First-principles data

Ru5Ge in P2/m, +2% uniaxial strain along [010]; SOGGA; electronic DOS in a window of about ±0.2 eV centered on the Fermi energy 1.042 states/eV per atom; strain energy 4.207 meV atom⁻¹; uniaxial stress (tension positive) 5.214 GPa
Mg4AuAg2 in R-3m; r2SCAN; phonon-induced electrical resistivity parallel to the basal plane at room temperature 5.390 μΩ·cm; ρ_ph(300 K) along c 11.52 μΩ·cm; λ 0.200; average distance an electron travels between collisions at room temperature 24.76 nm